Calculated properties

Crystal  Symmetry  Case  Method  Remark  Isotropic ¹³C hyperfine coupling constant [MHz]  Dipolar ¹³C hyperfine coupling constant T (A∥ = a_iso + 2T) [MHz]
4H-carborundum  P63mc  As_Si-Sc_Si complex, 4H polytype, charge +1, spin 1/2, on the hexagonal site of Si and the quasi-cubic site of Si, about Cs symmetry, nucleus: C with 3 Si at 1.86 to 1.88 Å and 1 Sc at 2.16 Å, with the most spin  r²SCAN on HSE06 geometries  in a test radical the isotropic part was over 25% off the all-electron value  96.9  52.6
C  Fd-3m  Sb on C's site, charge 0, spin 1/2, about C3v symmetry, nucleus: C with 4 C at 1.53 to 1.57 Å, 2.97 Å from the atom with the most spin, mean of 3 alike  r²SCAN on HSE06 geometries  the cell is far too small for this state; in a test radical the isotropic part was over 25% off the all-electron value  34.7  0.93